Calculated properties

amorphous InGaZnO$_{4}$ cooled from the melt at 3 K/ps, In atom (bonded to 5 O; to 6 O without the defect; 2.32 Å from the defect) at an O vacancy holding one H (charge +1; as H on metal; the missing O was bonded to 3 In; nearest metals In at 1.9 Å, In at 2.2 Å, In at 2.3 Å, Ga at 2.9 Å and Ga at 3.5 Å) by DFT (r2SCAN) (remark: such values missed their lab check, which had only other elements; a learned potential made the glass) -> ¹¹⁵In NQCC (C_Q) 195 MHz, EFG asymmetry parameter η 0.34